hafnium niobium selenide (Hf3NbSe8) [#221], at 4.5 GPa by WC (remark: doubtful: the average over energy may be far from the value at the Fermi level itself, and can even change the other way) => DOS within ~0.4 eV of EF 0.607 states/eV per atom
As1 In2 P1 [#156] by PET-OMat-S (machine-learned potential) => elastic constant C44 25.04 GPa, Poisson's ratio from the Hill-averaged bulk and shear moduli 0.270, Vickers hardness HV from an empirical formula 4.308 GPa, longitudinal wave velocity of the polycrystalline aggregate 4.268 km/s, isotropic aggregate VS 2.396 km/s, elastic Debye temperature θD 261.3 K
cesium rubidium cobalt oxide (Cs2RbCoO3) [#198] by PBE+U => cell volume per atom 27.1 Å³/atom
rock salt calcium selenide [#225], +2.4% uniaxial strain along [111] by DFT (LDA) => lowest optical phonon frequency at Γ (imaginary shown as negative) 185.6 1/cm, mean high-frequency relative permittivity 6.013, isotropically averaged refractive index n(λ → ∞) 2.452, birefringence n∥ − n⊥ relative to the optic axis 0.009; vs experiment: unstrained CaSe (B1, Fm-3m): refractive index = 2.274 (at 589 nm); unstrained CaSe (rock-salt, Fm-3m): electronic permittivity = 5.04